DFT results

- Ga2AlB2As5 [Cm], (010) surface, 3.7 Å film: TM calculated smallest valence-to-conduction band gap at the same k-point 1.617 eV
- (1 1 0)-oriented Sr2CdPAs surface [Cmc21], 12.6 Å thin film: HISS+SOC calculated smallest valence-to-conduction band gap at the same k-point 1.301 eV